First-principles data

Crystal; Case; Theory; Remark; Result
loss of one Cl atom from adsorbed SiCl3N(CH3)2 to the surface, forming SiCl2N(CH3)2* and Cl*, on Si-terminated TiSi2 (C54) (111); -; RPBE//rev-vdW-DF2; the reactant is unbound in this method, so this means little; activation barrier from the adsorbed reactant 1.02 eV
Ta(NH2)(HF)F2* → Ta(NH2)F2* + HF* on TaN(10-11) (ε phase, N-term.); -; RPBE//rev-vdW-DF2; "a reactant or product has no intact minimum; the top lies below the separated reactants or products"; activation barrier from the adsorbed reactant -0.01 eV
the reaction Ti(NH)I* → TiNI* + H* on N/Ti-terminated TiN(100); -; RPBE//rev-vdW-DF2; the barrier may be too low, as DFT didn't follow the whole path; activation barrier from the adsorbed reactant 0.97 eV
cyclo[CH(SiH3)CHCHCHCH]* → Cp(ads) + SiH3* on the Ni/Si-terminated (111) surface of NiSi; -; RPBE//rev-vdW-DF2; "a much lower path may exist; the saddle is mainly another motion than the bond's breaking"; "activation barrier from the adsorbed reactant 1.67 eV; energy of the transition state relative to the gas-phase reactant 1.14 eV"
reaction MoCp(CO)2(NO)* → Mo(CO)2(NO)* + (Cp)* on Mo(110) precovered with 1.7 (Cp) per nm²; slab cell with a surface area of 1.75 nm²; optB88-vdW//rev-vdW-DF2; "the same calculation in rev-vdW-DF2 missed its lab check on clean surfaces' barriers; an adsorbed state may be short-lived; it may split as it lands; the barrier may be too high, as the path starts above the reactants' lowest state"; activation barrier from the adsorbed reactant 2.93 eV
the reaction MoO(NH)* → MoON* + H* on Mo/N-terminated β-Mo2N(001); -; optB88-vdW//rev-vdW-DF2; the same calculation in rev-vdW-DF2 missed its lab check; activation barrier from the adsorbed reactant 1.64 eV
reaction cyclo[CH2CH2CHCHCH]* → CpH* + H* on Ni-terminated δ-Ni2Si(100) (axes b < a < c); -; RPBE//rev-vdW-DF2; -; activation barrier from the adsorbed reactant 0.24 eV
CCCH2CH(O)O* → CCCH2CHO* + O* on W(110); -; r2SCAN+rVV10//rev-vdW-DF2; the same calculation in rev-vdW-DF2 missed its lab check; activation barrier from the adsorbed reactant 0.59 eV
the reaction AlCl* → Al* + Cl* on Rh(211); -; optB88-vdW//rev-vdW-DF2; the same calculation in rev-vdW-DF2 missed its lab check; "activation barrier from the adsorbed reactant 0.44 eV; energy of the transition state relative to the gas-phase reactant -3.52 eV"
H abstraction from adsorbed cyclo[C(CH2CH3)(SiH2)CHCHCHCH] giving adsorbed cyclo[C(CH2CH3)(SiH)CHCHCHCH] and adsorbed H on Ru/Si-terminated CsCl-type RuSi(110); -; rev-vdW-DF2; this method missed its lab check; activation barrier from the adsorbed reactant 0.51 eV
HCOOH* → COOH* + H* on Ir(111); -; optB88-vdW//rev-vdW-DF2; the same calculation in rev-vdW-DF2 missed its lab check; "activation barrier from the adsorbed reactant 0.70 eV; energy of the transition state relative to the gas-phase reactant -0.05 eV"
the reaction Ru(chd)(CO)3* → Ru(CO)3* + chd* on Ru(0001) precovered with 10.1 H per nm²; 1.59 nm² cell, chd: 1,3-cyclohexadiene; rev-vdW-DF2; "this method missed its lab check on clean surfaces' barriers; the barrier may be too high, as the path starts above the reactants' lowest state; the search may have missed a lower arrangement of the layer; only an estimate, as no saddle converged"; "activation barrier from the adsorbed reactant 1.50 eV; energy of the transition state relative to the gas-phase reactant -1.63 eV"
the reaction HCOO* → HCO* + O* on Ni(111); -; r2SCAN+rVV10//rev-vdW-DF2; the same calculation in rev-vdW-DF2 missed its lab check; activation barrier from the adsorbed reactant 1.07 eV
the reaction Ti(CH3)2Cp2* → Ti(CH3)2(Cp)* + (Cp)* on Al-terminated Al3Ti(110); -; r2SCAN+rVV10//rev-vdW-DF2; "the same calculation in rev-vdW-DF2 missed its lab check; may include the slab's own magnetism; it probably has a faster way to split; only an estimate, as no saddle converged"; "activation barrier from the adsorbed reactant 1.92 eV; energy of the transition state relative to the gas-phase reactant 1.24 eV"
scission of surface-bound Al(CH3)3Cl into surface-bound Al(CH3)2Cl and CH3 on the Al/Ni termination of NiAl(110); -; rev-vdW-DF2; this method missed its lab check; activation barrier from the adsorbed reactant 0.25 eV
splitting of chemisorbed SiH2F into adsorbed SiH2 and a fluorine adatom on Si-terminated Mo3Si(110); -; r2SCAN+rVV10//rev-vdW-DF2; the same calculation in rev-vdW-DF2 missed its lab check; activation barrier from the adsorbed reactant 0.36 eV